compound  space group  case  theory  remark  lateral strain ε_lat normal to the plane containing the load axis and [11-20] at 3.4% longitudinal tensile strain [%]
Al1 N1  P6_3mc, #186  periodically ordered alloy containing 1 C_N per 8 N lattice sites, wurtzite structure, neutral Al8N7C cell of symmetry Cm, in tension along [0001], other stresses relaxed  DFT (r2SCAN)  the cell distorts with no load, and only one orientation of that was followed; past the peak, where the crystal may have given way  -0.4